Simulation summary

r²SCAN+U run on CuCd₂O₃ (copper cadmium oxide) (space group C2/c) finished: volume = 12 Å³/atom
DFT (r2SCAN) run on Co₂In₂Si₃ (cobalt indium silicide) (space group P3̄m1) finished: magnetic moment = 0.0 μB/atom
r²SCAN+rVV10 run on Ge1 S1 Te1 (space group Cc) finished: formation energy = -0.2 eV/atom
DFT (r2SCAN) run on F1 Mn2 N1 (space group Cmmm) (remark: the magnetic order is undecided) finished: magnetic moment = 0.1 μB/atom